DFT results

Within r²SCAN+D3(BJ), C4H4As8 in P21/c, No. 14 is found to have a shortest As–X distance (X in the first shell) of 1.931 angstrom and a maximum first-shell As–neighbour separation r_max of 2.541 angstrom.
Within HSE06, Al2As2In3Sb3 in Cm, No. 8 is found to have a shortest As–X distance (X in the first shell) of 2.465 angstrom and a maximum first-shell As–neighbour separation r_max of 2.664 angstrom.